Computed values

With DFT-PBEsol, we obtain for AlBN2 (space group #156) (remark: without LO-TO splitting) a highest Γ-point phonon frequency of 1019 cm⁻¹. Calculations on CaHOI (space group #186) (at 1.5 GPa) with DFT-r2SCAN yield an a-axis length of 4.006 Å, a length of lattice vector c of 11.03 Å, a mass density of 3.987 g/cm³, a mean distance to the closest neighbouring atom of 1.809 Å and a ⟨dNN⟩ (Ca site, 3-fold coordination) of 2.377 Å. With DFT-PBEsol, we obtain for TaTi3CN (space group #44) a polycrystalline longitudinal sound velocity of 6.779 km/s, an isotropic aggregate VS of 3.811 km/s and a Debye temperature (elastic) of 537.6 K. Calculations on Hf2ZrC2N (space group I4mm) with DFT-r2SCAN yield a basal-plane ρe-ph at room temperature of 14.01 uOhm cm, a phonon-induced electrical resistivity in the c direction at room temperature of 14.31 uOhm cm, a λep of 0.407 and an electronic mean free path ℓ at room temperature of 10.72 nm.